crystal; symmetry; case; functional; result
FrNa2AsTe4; I-42m, #121; -; M06-SX; calculated smallest direct gap 1.383 eV
Cu2AlBSe4; I-4, #82; uniaxial strain ∥ [001]: -3%; HSEsol; "calculated smallest direct gap 2.375 eV; E(ε) − E(0) 3.623 meV atom⁻¹; applied uniaxial stress (σ > 0 for tension) -1.967 GPa"